Computed values

r2SCAN gives a Si dangling bond (backed by three Si, a centre of the Pb family) near the interface of SiO2 on pseudomorphic Si0.75Ge0.25(110) with the in-plane lattice constant of Si (0.9 Å into the Si0.75Ge0.25 from interface 1, total charge 0, reaction: Si-H + H′2 → Si-H′ + HH′) (remark: one path at one site in one model; the same calculation in HSE06 missed its lab check) an initial-state energy relative to the isolated neutral passivated site and gas-phase H2 of 0.02 eV, a transition-state energy ETS referenced to the isolated neutral passivated dangling bond and H2(g) of 2.63 eV and a final-state energy relative to the isolated neutral passivated site and gas-phase H2 of 0.04 eV.
HSE06 predicts that the N(O)-H(i) associate in periclase (magnesium oxide) (charge -1, spin 1/2, about Cs symmetry, nucleus: N with 6 Mg at 2.03 to 2.06 Å, part of the defect, 3.43 Å from the atom with the most spin) (remark: this charge is never the stable one) has a ¹⁴N HFC principal value Aii (lowest in magnitude) of -0.16 MHz, an intermediate-magnitude principal value of the ¹⁴N hyperfine tensor of -0.36 MHz, a largest-magnitude principal value of the ¹⁴N hyperfine tensor of -0.38 MHz and a core contribution to A_iso(¹⁴N) of 0.05 MHz.
RPBE//rev-vdW-DF2 predicts that HCOOH(ads) on Ir(211) (1.6 CH3C5H4/nm² preadsorbed) (1.82 nm² cell) (remark: the same calculation in rev-vdW-DF2 missed its lab check on clean surfaces; the clean surface's cell may differ in width) has an adsorption energy relative to that on the clean surface (positive = destabilized) of 0.15 eV.
optB88-vdW//rev-vdW-DF2 gives the reaction Rh(acac)(CO)2* → Rh(acac)(CO)* + CO* on Rh(211) precovered with 11.2 H per nm² (1.78 nm² cell, acac: acetylacetonate) (remark: the same calculation in rev-vdW-DF2 missed its lab check on clean surfaces' barriers) a forward activation barrier from the adsorbed reactant of 0.12 eV, a transition-state energy relative to the gas-phase reactant of -2.74 eV and a ΔΔE_TS (covered − clean, each vs. gas phase) of 1.23 eV.
PBEsol gives the band of the O-H stretch of weakly hydrogen-bonded OH bonded to In and Zn (one mode per cell) at the reacting site after the step O-H* + O-SiH2(NEt2)* → (O)2SiH2* + HNEt2 (earlier: SiH2(NEt2)2 binds at O-H and loses NEt2 as HNEt2) on a-InGaZnO4 (6.9 OH/nm²) (1.2 nm² cell) (remark: not checked against measurements; one small patch, and a learned potential made the glass; the product may have lower forms; rough, from few k-points) an integrated IR absorption intensity per cell, summed over both in-plane polarisations of 400 km/mol.
PBEsol on r²SCAN geometries predicts that vacancy-mediated Y diffusion in NbSi2 (niobium disilicide) [P6_222, No. 180] (on Nb's site, paired with a vacancy of Nb) (remark: the same calculation in r2SCAN missed its lab check; an upper bound) has an Ea for diffusion at constant cv of 4.56 eV.
G0W0@ωB97X-D3(BJ)//ωB97X-D3(BJ) gives gaseous Se(OH)(OEt) (name: ethoxo(hydroxo)selenium) a vertical ionization energy from occupied level 7 (counted from the HOMO, degenerate levels as one) of 14.1 eV, a vertical ionization energy from occupied level 8 (counted from the HOMO, degenerate levels as one) of 14.7 eV, a vertical ionization energy from occupied level 9 (counted from the HOMO, degenerate levels as one) of 15.8 eV, a vertical ionization energy from occupied level 10 (counted from the HOMO, degenerate levels as one) of 16.5 eV and a vertical ionization energy from occupied level 11 (counted from the HOMO, degenerate levels as one) of 17.3 eV.
rev-vdW-DF2 predicts that the band of the O-H stretch of weakly hydrogen-bonded OH bonded to Si and Zn (one mode per cell) at the reacting site after the step Zn-O-H* + Hf(NMe2)4 → Zn-O-Hf(NMe2)3* + HNMe2 (earlier: ZnMe2 binds at O-H and loses Me as CH4, then H2O replaces the grafted group's Me with OH, releasing CH4) on (101) surface of α-cristobalite SiO2 with 4.9 Q³ silanols/nm² (1.6 nm² cell) (remark: not checked against measurements; the product may have lower forms) has a surface-normal component of the infrared intensity per cell of 4.7 km/mol.
PBEsol on r²SCAN+rVV10 geometries predicts that a slab model of the tetragonal ZrO2 (101) surface (P42/nmc, free-standing, 6 cation layers) (indexed on a 3.6 × 3.6 × 5.2 Å cell, with 2 H2O taken up on each face, doped with 1 Ge for Zr per 45 Å² cell, dopants in the outermost cation layer) (remark: not checked against measurements) has an energy to incorporate germanium from rutile-structured GeO2 while expelling monoclinic ZrO2 of -0.239 eV per Ge.
ωB97X-D3(BJ) predicts that the gas-phase oxidative addition IrH(PF3)3 + N2H4 → IrH(NH2)2(PF3)3 (remark: a species has a lower, rearranged form; a species is a high-lying triplet, not what would really form) has a ΔS_rxn at 298 K and 1 bar of -132.5 J/(mol K) and a ΣZPE(products) − ΣZPE(reactants) of -7.5 kJ/mol.
LAK on r²SCAN geometries predicts that an O atom (bonded to 2 In, 1 Ga and 1 Zn; 2.74 Å from the defect) at an O vacancy holding one H (charge +1; as H on metal; the missing O was bonded to 1 In and 2 Ga; nearest metals Ga at 1.7 Å, Ga at 2.2 Å, In at 2.3 Å, In at 3.0 Å and Zn at 3.4 Å) in amorphous 2:1:1 indium-gallium-zinc oxide (remark: such values missed their lab check; a learned potential made the glass) has a ¹⁷O quadrupole coupling C_Q (eQV_zz/h) of -1.84 MHz.
optB88-vdW on rev-vdW-DF2 geometries predicts that an ordered monolayer of the alkyne C8H6 (R-C≡CH → RCC* + ½ H2, R = phenyl) on unmodified platinum (111) (5 molecules per nm², 2 per cell) (remark: not checked against measurements; includes a rearrangement of the surface) has a per-molecule reaction energy ΔEr (from the uncoated surface and gaseous reactant, ΔEr < 0 favorable) of -1.68 eV.